DFT results

trigonal BaLaPd2P2 (11-20) surface (space group P-3m1, no. 164), 8.4 Å film by MACE-MPA-0 (machine-learned potential) → surface energy σ 1.0 J/m²
Ni2SnSb (space group Pbcm), (100) surface, 7.9 Å film by r2SCAN meta-GGA → surface energy σ 1.3 J/m²
tetragonal EuIrAl4Si2 (space group P4/mmm, no. 123), Mn(Ir) center, 1 in 4 by MACE-MPA-0 (machine-learned potential) → ΔE_sub 2.2 eV
orthorhombic Pb4S3Te (space group Cmmm, no. 65), Br(S) center (site 2 of 2), 1 in 12 by HSE06 hybrid DFT → calculated max. energy gap near EF 0.699 eV, calculated energy gap between occupied and unoccupied states 0.000 eV